Computed values

formula; symmetry; case; method; remark; result
Pd₃Te₂; R32; -; DFT (PBEsol); -; N(E) within ~0.4 eV of EF 0.364 states/eV per atom
Sn₂Ru₃S₂; R-3m; neutral Hᵢ, 28-atom supercell, elemental reference states; r²SCAN+SOC; doubtful: it includes the strain energy of another functional's geometry; energy of formation 0.01 eV
MgP₂; Pna2₁; Te_P (site 2 of 2), site fraction 1/16; r2SCAN meta-GGA; -; substitution energy 1.25 eV
Ni₆HfSi₆; P6/mmm; (10-11) surface, 11.1 Å thick film; DFT (PBEsol); -; E_surf 1.94 J m⁻²
Ti₂Sr₂AsSbOF₂; I4mm; -; DFT (PBEsol); -; softest optical mode frequency at q = 0 (negative if unstable) 79.03 cm^-1
In₃AuPd₅; P6₃/mcm; Cu_Pd (14-fold site), site fraction 1/20; HSE06 hybrid DFT; -; N(E) within ~0.4 eV of EF 0.288 states/eV per atom
In₄Au₃Sb₂; P3m1; -; r2SCAN meta-GGA; -; "cell length a 4.628 Å; length of lattice vector c 11.98 Å"
D019 PtCo₃; P6₃/mmc; (0001) surface, 4.1 Å thick film; r²SCAN+rVV10; -; E_surf 2.41 J m⁻²